Calculated properties

formula & symmetry & case & method & magnetic moment per atom [μB/atom] \\
\hline
MnBi$_2$Ta$_2$O$_9$ & Cmc2$_1$ & - & DFT (r2SCAN) & 0.00 \\
Ca$_2$Co$_3$Zn & R-3m & using the Ca$_2$Rh$_3$Zn cell parameters & DFT-PBEsol & 0.55 \\
CrNiF6 & R-3 & -1% biaxial strain in the (0001) plane & DFT-PBEsol & 0.00 \\
CoSnNi$_6$ & P4/mmm & - & DFT-PBEsol & 0.48 \\